According to rev-vdW-DF2, an ordered monolayer of the aminosilane C16H37NSi (O-H* + R-SiMe2(NMe2) → O-SiMe2R* + HNMe2, R = dodecyl) on hydroxylated rutile SnO2(110), with 4.7 terminal OH and 4.7 bridging OH per nm² (2.33 molecules per nm², 1 per cell) (remark: this kind of calculation missed its lab check; sensitive to the slab's thickness; such changes were mostly too negative) has a ΔΦ (vacuum level shift, no band bending) of -0.16 eV. At the rev-vdW-DF2 level, an ordered monolayer of the phosphonic acid C11H25O4P (R-PO(OH)2 → RPO3H* + ½ H2, R = 11-hydroxyundecyl) on bare Ag(111) (3.47 molecules per nm², 1 per cell) (remark: this kind of calculation missed its lab check; such changes were mostly too negative) shows a work function change upon coating of -0.09 eV. At the BEEF-vdW on rev-vdW-DF2 geometries level, an ordered monolayer of the thiol C11H24S (R-SH → RS* + H*, R = undecyl, H* on a surface anion) on uncoated rutile-phase TiO<sub>2</sub>(110) (3.49 molecules/nm², 2 per cell) (remark: this kind of calculation missed its lab check; sensitive to the slab's thickness; such changes were mostly too negative; protons moved, so the layer isn't quite the equation's product) shows a ΔΦ (vacuum level shift, no band bending) of -1.17 eV. At the rev-vdW-DF2 level, an ordered monolayer of the carboxylic acid C13H23F3O2 (R-COOH → RCOO* + ½ H2, R = 12,12,12-trifluorododecyl) on pristine (111) facet of Au (4.58 molecules/nm², 1 per cell) (remark: this kind of calculation missed its lab check; such changes were mostly too negative; without the herringbone reconstruction) shows a work function change upon coating of 0.61 eV. According to optB88-vdW on rev-vdW-DF2 geometries, an ordered monolayer of the alkyne C20H38 (C-H* + R-C≡CH → C-CH=CHR*, R = octadecyl) on diamond(111), with one H on each top C atom (3.65 molecules per nm², 1 per cell) (remark: this kind of calculation missed its lab check; such changes were mostly too negative) has a ΔΦ (vacuum level shift, no band bending) of -0.45 eV. According to rev-vdW-DF2, an ordered monolayer of the amine C6H7N (R-NH2 → RNH2*, R = phenyl) on bare tetragonal SrTiO3(001), SrO-ended (4.95 molecules/nm², 3 per cell) (remark: this kind of calculation missed its lab check; such changes were mostly too negative; protons moved, so the layer isn't quite the equation's product) has a ΔΦ (vacuum level shift, no band bending) of 1.60 eV. According to BEEF-vdW on rev-vdW-DF2 geometries, an ordered monolayer of the phosphonic acid C18H39O3P (R-PO(OH)2 → RPO3H* + ½ H2, R = octadecyl) on bare CoSi2(111), ending in a Si-Co-Si trilayer (3.28 molecules/nm², 2 per cell) (remark: this kind of calculation missed its lab check; such changes were mostly too negative) has a work function change upon coating of -1.18 eV. At the BEEF-vdW on rev-vdW-DF2 geometries level, an ordered monolayer of the alcohol C4H10O (R-OH → RO* + ½ H2, R = butyl) on pristine (111) facet of Al (3.63 molecules/nm², 1 per cell) (remark: this kind of calculation missed its lab check; such changes were mostly too negative; a thicker slab binds a little more weakly) shows a work function change upon coating of -1.38 eV. At the r²SCAN+rVV10 on rev-vdW-DF2 geometries level, an ordered monolayer of the phosphonic acid C12H11O3P (R-PO(OH)2 → RPO3H* + H*, R = biphenyl-4-yl, H* on a surface anion) on pristine (-111) facet of monoclinic-phase ZrO<sub>2</sub> (2.25 molecules/nm², 1 per cell) (remark: this kind of calculation missed its lab check; such changes were mostly too negative; protons moved, so the layer isn't quite the equation's product) shows a ΔΦ (vacuum level shift, no band bending) of -1.23 eV. At the BEEF-vdW on rev-vdW-DF2 geometries level, an ordered monolayer of the amine C6H7N (R-NH2 → RNH2*, R = phenyl) on bare RuO2(110) (5.1 molecules per nm², 2 per cell) (remark: this kind of calculation missed its lab check; r2SCAN+rVV10's magnetism here may be an artefact; such changes were mostly too negative; without spin, though the layer may be magnetic) shows a work function change upon coating of -2.13 eV. At the r²SCAN+rVV10 on rev-vdW-DF2 geometries level, an ordered monolayer of the carboxylic acid C7H6O2 (R-COOH → RCOO* + ½ H2, R = phenyl) on pristine RuAl(110) (3.19 molecules/nm², 2 per cell) (remark: this kind of calculation missed its lab check; r2SCAN+rVV10's magnetism here may be an artefact; such changes were mostly too negative; a carboxylate has bent over, and binds through its carbon too; a ring has leant over, and binds through its carbons) shows a work function change upon coating of -1.17 eV. At the optB88-vdW on rev-vdW-DF2 geometries level, an ordered monolayer of the thiol C10H5F17S (R-SH → RS* + ½ H2, R = 1H,1H,2H,2H-perfluorodecyl) on pristine (111) facet of Pt (3 molecules/nm², 1 per cell) (remark: this kind of calculation missed its lab check; such changes were mostly too negative; noisy by about 0.05 eV) shows a work function change upon coating of -0.27 eV. According to rev-vdW-DF2, an ordered monolayer of the thiol C6H6S (R-SH → RS* + H*, R = phenyl, H* on a surface anion) on bare AlN(10-10) (2.59 molecules per nm², 2 per cell) (remark: this kind of calculation missed its lab check; such changes were mostly too negative) has a ΔΦ (vacuum level shift, no band bending) of -0.64 eV. At the r²SCAN+rVV10 on rev-vdW-DF2 geometries level, an ordered monolayer of the amine C12H27N (R-NH2 → RNH2*, R = dodecyl) on pristine (111) facet of Ir (5.24 molecules/nm², 1 per cell) (remark: this kind of calculation missed its lab check; such changes were mostly too negative) shows a work function change upon coating of -3.76 eV. According to BEEF-vdW on rev-vdW-DF2 geometries, an ordered monolayer of the aminosilane C11H19NSi (O-H* + R-SiMe2(NMe2) → O-SiMe2R* + HNMe2, R = benzyl) on α-quartz SiO2(0001) with 9.7 geminal silanols per nm² (2.44 molecules per nm², 2 per cell) (remark: this kind of calculation missed its lab check; such changes were mostly too negative) has a ΔΦ (vacuum level shift, no band bending) of -0.70 eV. According to optB88-vdW on rev-vdW-DF2 geometries, an ordered monolayer of the sulfonic acid C10H5F17O3S (R-SO3H → RSO3* + H*, R = 1H,1H,2H,2H-perfluorodecyl, H* on a surface anion) on pristine (001) facet of monoclinic-phase HfO<sub>2</sub> (1.9 molecules/nm², 1 per cell) (remark: this kind of calculation missed its lab check; such changes were mostly too negative; the surface may rebuild to a lower form; includes a rearrangement of the surface) has a ΔΦ (vacuum level shift, no band bending) of -0.31 eV. At the optB88-vdW on rev-vdW-DF2 geometries level, an ordered monolayer of the alkyne C14H26 (R-C≡CH → RCC* + ½ H2, R = dodecyl) on pristine (111) facet of Rh (4.6 molecules/nm², 2 per cell) (remark: this kind of calculation missed its lab check; such changes were mostly too negative; noisy by about 0.05 eV) shows a work function change upon coating of -1.43 eV. According to rev-vdW-DF2, an ordered monolayer of the thiol C18H38S (R-SH → RS* + ½ H2, R = octadecyl) on bare NiAl(110) (4.33 molecules per nm², 1 per cell) (remark: this kind of calculation missed its lab check; such changes were mostly too negative) has a work function change upon coating of -1.67 eV. At the optB88-vdW on rev-vdW-DF2 geometries level, an ordered monolayer of the phosphonic acid C8H19O3P (R-PO(OH)2 → RPO3H* + H*, R = octyl, H* on a surface anion) on uncoated rutile-phase GeO<sub>2</sub>(110) (2.8 molecules/nm², 1 per cell) (remark: this kind of calculation missed its lab check; sensitive to the slab's thickness; such changes were mostly too negative) shows a ΔΦ (vacuum level shift, no band bending) of -2.37 eV. At the r²SCAN+rVV10 on rev-vdW-DF2 geometries level, an ordered monolayer of C6H6O (R-OH → RO* + H*, R = phenyl, H* on a surface anion) on pristine GaN(10-10) (3.04 molecules/nm², 1 per cell) (remark: this kind of calculation missed its lab check; such changes were mostly too negative) shows a ΔΦ (vacuum level shift, no band bending) of -0.85 eV. According to optB88-vdW on rev-vdW-DF2 geometries, an ordered monolayer of the amine C18H39N (R-NH2 → RNH2*, R = octadecyl) on bare Ru(0001) (4.54 molecules per nm², 2 per cell) (remark: this kind of calculation missed its lab check; such changes were mostly too negative; noisy by about 0.05 eV) has a work function change upon coating of -3.02 eV. According to rev-vdW-DF2, an ordered monolayer of the aminosilane C8H21NSi (O-H* + R-SiMe2(NMe2) → O-SiMe2R* + HNMe2, R = butyl) on hydroxylated α-Al<sub>2</sub>O<sub>3</sub>(1-102) with terminal and bridging OH densities of 4.1 and 4.1 nm⁻² respectively (2.05 molecules/nm², 1 per cell) (remark: this kind of calculation missed its lab check; such changes were mostly too negative) has a ΔΦ (vacuum level shift, no band bending) of 0.20 eV. According to r²SCAN+rVV10 on rev-vdW-DF2 geometries, an ordered monolayer of the amine C10H6F17N (R-NH2 → RNH2*, R = 1H,1H,2H,2H-perfluorodecyl) on pristine TiN(100) (3.74 molecules/nm², 2 per cell) (remark: this kind of calculation missed its lab check; such changes were mostly too negative) has a work function change upon coating of -0.31 eV. At the optB88-vdW on rev-vdW-DF2 geometries level, an ordered monolayer of the phosphonic acid C11H25O3P (R-PO(OH)2 → RPO3H* + ½ H2, R = undecyl) on pristine (111) facet of Ni (3.21 molecules/nm², 1 per cell) (remark: this kind of calculation missed its lab check; such changes were mostly too negative; noisy by about 0.05 eV) shows a work function change upon coating of -1.15 eV.